{"formula": "baddeleyite-type HfO2", "case": "oxygen-site carbon complexed with hafnium-site tin (C(O)–Sn(Hf)), charge -1, spin 1/2, on the O site with 4 Hf at a mean 2.20 Å, about C1 symmetry, nucleus: Hf with 6 O at 2.05 to 2.28 Å and 1 C at 2.31 Å, 2.31 Å from the atom with the most spin", "xc": "HSE06", "remark": "this charge is never the stable one; the isotropic part lacks core polarization", "smallest-magnitude principal value of the ¹⁷⁷Hf hyperfine tensor [MHz]": 92.7, "¹⁷⁷Hf HFC principal value A_ii (second largest in magnitude) [MHz]": 94.9, "¹⁷⁷Hf HFC principal value A_ii (greatest in magnitude) [MHz]": 138}